First-principles data

amorphous In-Ga-Zn-O (In:Ga:Zn = 10:1:1), In atom (bonded to 6 O at 2.07 to 2.26 Å), defect-free, quenched sample 6 by r²SCAN with semicore states (remark: such values missed their lab check, which had only other elements; a learned potential made the glass) -> ¹¹⁵In NMR quadrupolar coupling parameter C_Q 93 MHz
In-Zn-O in the amorphous phase (In:Zn at. ratio 2:1), In atom (neighbours O at 2.08, 2.14, 2.20, 2.28 and 2.30 Å; H at 1.91 Å; nearest metal Zn at 2.99 Å; 1.91 Å from the defect) at interstitial H (charge -1; as H on metal; nearest metals In at 1.9 Å, In at 2.0 Å, Zn at 2.9 Å, In at 3.1 Å and In at 3.1 Å) by DFT (r2SCAN) (remark: such values missed their lab check, which had only other elements; a learned potential made the glass; usually not the lowest form at this charge) -> ¹¹⁵In NMR quadrupolar coupling parameter C_Q 221 MHz, ηQ 0.61
In-Zn-O in the amorphous phase (In:Zn at. ratio 5:1), In atom (bonded to 6 O at 2.07 to 2.39 Å) (the lower in coupling of 2 such), defect-free, quenched sample 3 by LAK on r²SCAN geometries (remark: such values missed their lab check, which had only other elements; a learned potential made the glass) -> ¹¹⁵In NMR quadrupolar coupling parameter C_Q -294 MHz
In-Zn-O in the amorphous phase (In:Zn at. ratio 1:5), In atom (bonded to 5 O; 3.67 Å from the defect) at an O vacancy (charge 0; the missing O was bonded to 2 In and 2 Zn; nearest metals In at 1.2 Å, Zn at 2.0 Å, In at 2.5 Å, Zn at 2.7 Å and Zn at 3.6 Å) by HSE06 on r²SCAN geometries (remark: such values missed their lab check, which had only other elements; a learned potential made the glass) -> ¹¹⁵In NMR quadrupolar coupling parameter C_Q 350 MHz
In-Ga-O in the amorphous phase (In:Ga at. ratio 1:2), In atom (bonded to 6 O; 3.59 Å from the defect) at an O vacancy holding one H (charge +1; as H on metal; the missing O was bonded to 2 In and 1 Ga; nearest metals Ga at 1.9 Å, In at 2.7 Å, Ga at 3.0 Å, Ga at 3.2 Å and In at 3.2 Å) by LAK on r²SCAN geometries (remark: such values missed their lab check, which had only other elements; a learned potential made the glass) -> ¹¹⁵In NMR quadrupolar coupling parameter C_Q -185 MHz
amorphous In-Zn oxide (In:Zn = 1:2), In atom (with a share of the trapped electrons; neighbours O at 2.06, 2.07, 2.23 and 2.27 Å; nearest metal In at 2.66 Å; 2.91 Å from the defect) at interstitial H (charge -1; as a hydroxyl; nearest metals Zn at 2.4 Å, Zn at 2.5 Å, In at 2.9 Å, Zn at 3.0 Å and In at 3.1 Å) by HSE06 on r²SCAN geometries (remark: such values missed their lab check, which had only other elements; a learned potential made the glass; it may ionize in a larger cell; metals trap two of the electrons, and in HSE06 such forms are almost never as stable as charge +1; includes a lasting rearrangement of the glass; the sign means little, as η is near 1) -> ¹¹⁵In NMR quadrupolar coupling parameter C_Q -342 MHz, ηQ 0.95
amorphous In-Ga-Zn oxide (In:Ga:Zn = 5:1:6), In atom (bonded to 5 O at 2.06 to 2.19 Å), defect-free, quenched sample 5 by r²SCAN with semicore states (remark: such values missed their lab check, which had only other elements; a learned potential made the glass) -> ¹¹⁵In NMR quadrupolar coupling parameter C_Q 312 MHz
In-Ga-O in the amorphous phase (In:Ga at. ratio 2:1), In atom (bonded to 5 O at 2.10 to 2.28 Å), defect-free, quenched sample 8 by LAK on r²SCAN geometries (remark: such values missed their lab check, which had only other elements; a learned potential made the glass; the sign means little, as η is near 1) -> ¹¹⁵In NMR quadrupolar coupling parameter C_Q -150 MHz
amorphous In-Ga-Zn-O (In:Ga:Zn = 3:2:1), In atom (bonded to 7 O; to 6 O without the defect; 2.75 Å from the defect) at interstitial H (charge -1; as a hydroxyl; nearest metals Ga at 2.6 Å, Ga at 2.6 Å, In at 2.6 Å, Ga at 2.6 Å and In at 2.7 Å) by HSE06 on r²SCAN geometries (remark: such values missed their lab check, which had only other elements; a learned potential made the glass; it may ionize in a larger cell; metals trap two of the electrons, and in HSE06 such forms are almost never as stable as charge +1) -> ¹¹⁵In NMR quadrupolar coupling parameter C_Q -158 MHz